Calculated properties

The reaction O-H* + Ru(EtCp)2 → O-Ru(EtCp)* + EtCpH (Ru(EtCp)2 = bis(ethylcyclopentadienyl)ruthenium) on a-HfO₂ (6.7 OH/nm²) (1.19 nm² supercell, gas pressure 10 Pa) was studied in transition-state theory on HSE06-D3(BJ)//r2SCAN+rVV10 (remark: r2SCAN+rVV10 missed its lab check on sticking probabilities; crowded by its periodic images; one patch of a glass that a learned potential made), where its log10 of the net rate per site in s⁻¹ at 150 °C, ignoring competing reactions equals -16.0, its log10 of the net rate per site in s⁻¹ at 250 °C, ignoring competing reactions equals -10.6, its log10 of the net rate per site in s⁻¹ at 350 °C, ignoring competing reactions equals -8.0 and its log10 of the net rate per site in s⁻¹ at 450 °C, ignoring competing reactions equals -7.1.
Within r2SCAN+rVV10, atomic F adsorbed on Si(100)-(2×1), with one Cl on each dimer atom (coverage 0.85 per nm²) (remark: a bond of the surface opens) is found to have a slab deformation energy of 2.27 eV, an interaction term of the adsorption energy, with adsorbate and surface in their deformed geometries of -6.06 eV, a non-local van der Waals contribution to the adsorption energy of -0.10 eV, a ΔZPE of adsorption of 0.06 eV and a maximum adsorbate vibrational wavenumber (harmonic approximation) of 813 cm⁻¹.
Within PBE0-D3(BJ)//ωB97X-D3(BJ), the initial complex of WOCl₄ with SiH(CH₃)₃ on the gas-phase ligand-exchange pathway to WH(O)Cl₃ + SiCl(CH₃)₃ (singlet state) (remark: not checked against measurements) is found to have an enthalpy minus the summed enthalpies of the isolated reactants, all at 298 K of -40.3 kJ mol⁻¹.
Within r²SCAN, Ni on La's site in hexagonal La2O3 in P-3m1 (in its lowest form at each charge) (remark: not checked against measurements) is found to have a defect relaxation volume in charge state -2 at E_F = E_VBM of 2.2 Å^3 and a relaxation volume for q = -2, E_F at the CBM of 1.7 Å^3.